{"compound": "HfCo5NiGe6", "space_group": "Cmm2, orthorhombic", "method": "DFT-r2SCAN", "remark": "doubtful: the run may have ended in a false, metastable or unconverged electronic or spin state", "density of states within about 0.4 eV of the Fermi energy [states/eV per atom]": 0.649, "DOS spin polarization near E_F [%]": -13.50, "largest local magnetic moment (spin contribution) [μB]": 1.327}
{"compound": "Cu2SnS3", "space_group": "Cm, monoclinic", "system": "uniaxially strained by -2% along [100]", "method": "DFT-r2SCAN", "density of states within about 0.4 eV of the Fermi energy [states/eV per atom]": 0.322, "ΔE vs. the undeformed cell [meV atom⁻¹]": 1.523, "uniaxial stress (tension positive) [GPa]": -1.149}